Computed values

| Compound | System | Theory | Remark | Shortest Si_ads–Ti_surf bond distance [Å] |
|---|---|---|---|---|
| SiH2Cl2 adsorbed on bare TiSi2(001), Strukturbericht type C54 | molecular adsorption, coverage 0.64 nm⁻² | optB88-vdW | the thin slab distorts; the surface is metastable, as it has a lower form; at best metastable, as a reacted form is lower in r2SCAN+rVV10 | 2.58 |